DFT results

## NiMn (P-6m2)
r2SCAN meta-GGA results
remark: doubtful
calculated bandgap energy: 0.0 eV
measured: NiMn (L1_0, P4/mmm): band gap = 0 eV (a metal, no gap)

## RuSi2 (Fm-3m)
DFT (PBE) results
density of states N(E) averaged over approximately EF ± 0.4 eV: 0.638 states/eV per atom

## TaNbCN (Pmma), 1 + 1 superlattice
DFT (PBE) results
density of states N(E) averaged over approximately EF ± 0.4 eV: 0.412 states/eV per atom

## BN, free-standing 2D crystal, two layers, parallel, N over B
PBE+D2 results
bilayer binding energy: 0.422 J m-2

## Pb4GeCSn2 (P3m1), 1 + 1 superlattice
PET-OMAD-S (machine-learned potential) results
incompressibility: 38 GPa

## Fe2SiP (Pmc21)
r2SCAN meta-GGA results
remark: doubtful: it includes the strain energy of another functional's geometry
ΔEf: -0.2 eV per atom

## CdMgZn2Se4 (P3m1)
DFT (PBEsol) results
incompressibility: 56 GPa

## MoSSe, free-standing 2D crystal, two layers, parallel, S over a hollow
PBE+D3(BJ) results
bilayer binding energy: 0.512 J m-2

## Al2AsP (R3m), 1 + 1 superlattice
GFN1-xTB (tight binding) results
incompressibility: 69 GPa

## CaPbSn2F4I4 (P4mm), 1 + 1 superlattice
rev-vdW-DF2 results
crystallographic density Dx: 5.798 g/cm^3
nearest-neighbor distance averaged over all atoms: 2.759 angstrom
a-axis length: 4.119 angstrom
c: 18.03 angstrom
Pb–neighbour distance averaged over the 4 closest atoms: 2.540 angstrom
Ca–neighbour distance averaged over the 4 closest atoms: 2.387 angstrom

## Bi2Te2S, free-standing 2D crystal, two layers, turned 180°, Te over S
rVV10 results
remark: doubtful
CBM depth below vacuum: 4.6 eV

## CsCl-type MgAu
WC results
calculated bandgap energy: 0.0 eV